Sc adlayer on the mixed Al/Sc-terminated Al3Sc(111) surface, 1.16 nm² cell by rev-vdW-DF2 (remark: not checked against measurements) -> mean formation energy per adsorbate (0.9 per nm², against Sc(s)) 0.43 eV, mean formation energy per adsorbate (8.6 per nm², against Sc(s)) 0.05 eV, mean formation energy per adsorbate (10.3 per nm², against Sc(s)) 0.03 eV, mean formation energy per adsorbate (11.2 per nm², against Sc(s)) 0.08 eV, mean formation energy per adsorbate (13.8 per nm², against Sc(s)) 0.23 eV
C2H5 adlayer on the Al-terminated Al3Ta(110) surface, 1.4 nm² cell by r2SCAN+rVV10//rev-vdW-DF2 (remark: not checked against measurements) -> mean formation energy per adsorbate (6.5 per nm², against CH4(g) and H2(g)) 1.43 eV, mean formation energy per adsorbate (7.2 per nm², against CH4(g) and H2(g)) 1.61 eV
NH-covered Ru/Si-terminated RuSi(110) in the CsCl structure, 0.97 nm² cell by RPBE//rev-vdW-DF2 (remark: not checked against measurements; the surface itself rearranges; lies above a mixture of thinner and denser layers in rev-vdW-DF2) -> mean formation energy per adsorbate (9.3 per nm², against NH3(g) and H2(g)) 0.54 eV, mean formation energy per adsorbate (13.4 per nm², against NH3(g) and H2(g)) 0.70 eV
an adlayer of EtCp on Al/Co-terminated CoAl(110), 0.91 nm² cell by r2SCAN+rVV10//rev-vdW-DF2 (remark: not checked against measurements; the slab's lower magnetic state isn't used) -> mean formation energy per adsorbate (1.1 per nm², against CH4(g) and H2(g)) 6.33 eV, mean formation energy per adsorbate (2.2 per nm², against CH4(g) and H2(g)) 6.30 eV
adlayer of dmpd on Ru(10-11), 1.59 nm² cell, dmpd: 2,4-dimethylpentadienyl by r2SCAN+rVV10//rev-vdW-DF2 (remark: not checked against measurements) -> mean formation energy per adsorbate (0.6 per nm², against CH4(g) and H2(g)) 4.02 eV, mean formation energy per adsorbate (1.3 per nm², against CH4(g) and H2(g)) 4.11 eV, mean formation energy per adsorbate (1.9 per nm², against CH4(g) and H2(g)) 4.30 eV, mean formation energy per adsorbate (2.5 per nm², against CH4(g) and H2(g)) 4.63 eV
adsorbed layer of SiCl on Si-terminated MnP-type RhSi(011), indexed with b < a < c, 1.58 nm² cell by rev-vdW-DF2 (remark: not checked against measurements) -> mean formation energy per adsorbate (0.6 per nm², against SiH4(g), HCl(g) and H2(g)) -1.59 eV, mean formation energy per adsorbate (2.5 per nm², against SiH4(g), HCl(g) and H2(g)) -1.88 eV, mean formation energy per adsorbate (5.1 per nm², against SiH4(g), HCl(g) and H2(g)) -1.85 eV, mean formation energy per adsorbate (6.3 per nm², against SiH4(g), HCl(g) and H2(g)) -1.71 eV, mean formation energy per adsorbate (7.6 per nm², against SiH4(g), HCl(g) and H2(g)) -1.63 eV, mean formation energy per adsorbate (10.1 per nm², against SiH4(g), HCl(g) and H2(g)) -1.29 eV
an adlayer of atomic C on Hf/N-terminated HfN(100), 1.03 nm² cell by r2SCAN+rVV10//rev-vdW-DF2 (remark: not checked against measurements; the program warned about an electronic state) -> mean formation energy per adsorbate (1.0 per nm², against CH4(g) and H2(g)) 2.62 eV, mean formation energy per adsorbate (3.9 per nm², against CH4(g) and H2(g)) 2.43 eV, mean formation energy per adsorbate (5.8 per nm², against CH4(g) and H2(g)) 2.71 eV
atomic Al adlayer on Rh(211), 1.07 nm² cell by rev-vdW-DF2 (remark: not checked against measurements; lies above a mixture of thinner and denser layers in rev-vdW-DF2) -> mean formation energy per adsorbate (9.4 per nm², against Al(s)) -1.74 eV, mean formation energy per adsorbate (12.2 per nm², against Al(s)) -1.53 eV, mean formation energy per adsorbate (13.1 per nm², against Al(s)) -1.42 eV
N(CH3)2 overlayer on Ti5Si3(0001) with both Si and Ti exposed, 1.44 nm² cell by RPBE//rev-vdW-DF2 (remark: not checked against measurements; its magnetic state may differ from rev-vdW-DF2's) -> mean formation energy per adsorbate (4.2 per nm², against CH4(g), NH3(g) and H2(g)) 2.08 eV
NiAl(100)-Al surface carrying an atomic I adlayer, 1.0 nm² cell by optB88-vdW//rev-vdW-DF2 (remark: not checked against measurements) -> mean formation energy per adsorbate (1.0 per nm², against I2(g)) -2.24 eV, mean formation energy per adsorbate (2.0 per nm², against I2(g)) -2.26 eV, mean formation energy per adsorbate (3.0 per nm², against I2(g)) -2.25 eV, mean formation energy per adsorbate (4.0 per nm², against I2(g)) -2.26 eV, mean formation energy per adsorbate (5.0 per nm², against I2(g)) -2.19 eV, mean formation energy per adsorbate (6.0 per nm², against I2(g)) -2.12 eV
NH adlayer on the Si-terminated TaSi2(10-12) surface, 1.53 nm² cell by rev-vdW-DF2 (remark: not checked against measurements; the surface itself rearranges) -> mean formation energy per adsorbate (17.7 per nm², against NH3(g) and H2(g)) -0.27 eV
adlayer of atomic Si on Si-terminated ZrSi2(021) (axes c < a < b), 0.92 nm² cell by RPBE//rev-vdW-DF2 (remark: not checked against measurements) -> mean formation energy per adsorbate (1.1 per nm², against SiH4(g) and H2(g)) -0.23 eV, mean formation energy per adsorbate (6.6 per nm², against SiH4(g) and H2(g)) -0.17 eV, mean formation energy per adsorbate (10.9 per nm², against SiH4(g) and H2(g)) -0.02 eV, mean formation energy per adsorbate (15.3 per nm², against SiH4(g) and H2(g)) 0.05 eV, mean formation energy per adsorbate (16.4 per nm², against SiH4(g) and H2(g)) 0.04 eV, mean formation energy per adsorbate (17.5 per nm², against SiH4(g) and H2(g)) 0.17 eV
an adlayer of acac on Mo(111), 1.55 nm² cell, acac: acetylacetonate by rev-vdW-DF2 (remark: not checked against measurements) -> mean formation energy per adsorbate (0.6 per nm², against CH4(g), H2O(g) and H2(g)) 2.29 eV, mean formation energy per adsorbate (1.9 per nm², against CH4(g), H2O(g) and H2(g)) 2.19 eV, mean formation energy per adsorbate (2.6 per nm², against CH4(g), H2O(g) and H2(g)) 2.45 eV, mean formation energy per adsorbate (3.2 per nm², against CH4(g), H2O(g) and H2(g)) 2.73 eV, mean formation energy per adsorbate (3.9 per nm², against CH4(g), H2O(g) and H2(g)) 3.14 eV
atomic carbon overlayer on the silicon-terminated (021) face of C49-TiSi2 (unit cell with a < c < b), 1.36 nm² cell by optB88-vdW//rev-vdW-DF2 (remark: not checked against measurements; the surface itself rearranges) -> mean formation energy per adsorbate (9.6 per nm², against CH4(g) and H2(g)) 1.85 eV, mean formation energy per adsorbate (11.1 per nm², against CH4(g) and H2(g)) 1.92 eV
an adlayer of atomic Cl on Ni/Si-terminated NiSi(010) (axes b < a < c), 1.16 nm² cell by RPBE//rev-vdW-DF2 (remark: not checked against measurements; at best metastable in rev-vdW-DF2) -> mean formation energy per adsorbate (13.9 per nm², against Cl2(g)) -0.51 eV
Al3Ti(110)-Al surface carrying an atomic H adlayer, 1.4 nm² cell by optB88-vdW//rev-vdW-DF2 (remark: not checked against measurements) -> mean formation energy per adsorbate (15.0 per nm², against H2(g)) -0.11 eV, mean formation energy per adsorbate (17.1 per nm², against H2(g)) -0.11 eV, mean formation energy per adsorbate (21.4 per nm², against H2(g)) -0.09 eV